NaH2N (space group #59)
functional: r²SCAN+D4
formation energy from the elements: -0.43 eV per atom
experiment: NaH2N (Fddd): formation enthalpy -123.8 kJ/mol (298.15 K)

ordered Mg2Ta0.5Nb0.5N3 (space group #8)
functional: HSE06 hybrid DFT
remark: doubtful: it includes the strain energy of another functional's geometry
formation energy from the elements: -1.09 eV per atom

CsLiS (space group #129)
functional: r2SCAN meta-GGA
formation energy from the elements: -1.40 eV per atom

Ta2NbCN2 (space group #44)
functional: SevenNet-0 (machine-learned potential)
formation energy from the elements: -0.71 eV per atom

K3HCl2 (space group #164)
functional: GAM
formation energy from the elements: -1.32 eV per atom

ZnP2 (space group P63/mmc)
functional: HSE06 hybrid DFT
formation energy from the elements: 0.15 eV per atom
experiment: ZnP2 (tetragonal, P41212): formation enthalpy -101.7 kJ/mol (298 K)

In2PBi (space group #160)
functional: N12
formation energy from the elements: 0.07 eV per atom

Sc2Ni2Si (space group Immm)
functional: DFT-LDA
remark: doubtful: it includes the strain energy of another functional's geometry
formation energy from the elements: -0.74 eV per atom